compound, symmetry, system, theory, calculated band gap [eV]
AlBN2, Pmmn, at p = 6 GPa, rev-vdW-DF2, 3.18